Compound, Case, Method, Remark, "TS energy shift, covered minus clean surface, gas-referenced [eV]"
reaction Ru(C2H5)Cp(CO)2* → RuCp(CO)2* + C2H5* on Ru(10-15) precovered with 8.9 O per nm², surface cell area 1.69 nm², optB88-vdW//rev-vdW-DF2, "the same calculation in rev-vdW-DF2 missed its lab check on clean surfaces' barriers; the layer has a lower arrangement that the search missed; the program warned about an electronic state; the layer rearranges into a higher form than its reference, and a lower one may exist; the search may have missed a lower arrangement of the layer; it binds differently on the clean surface", 1.39
reaction CH3OH* → CH3* + OH* on Ir(211) precovered with 1.6 (MeCp) per nm², surface cell area 1.82 nm², rev-vdW-DF2, "this method missed its lab check on clean surfaces' barriers; a lower path, on which other bonds change too, may exist; the clean surface's cell may differ in width", 0.11